At the HSE06 hybrid DFT level, a vacancy on the oxygen sublattice neighboring nitrogen incorporated on the oxygen sublattice in rhombohedral LaAlO3 (space group R-3c, No. 167) (remark: shallow levels aren't counted) shows a lowest stable charge state of -1 e.

According to HSE06 hybrid DFT, Al on Si's site next to C on O's site in α-quartz SiO2 (space group P3221) (remark: Al_Si–C_O(-3) is lower with its parts further apart; Al_Si–C_O(-3) may not be converged; shallow levels aren't counted) has a lowest stable charge state of -3 e.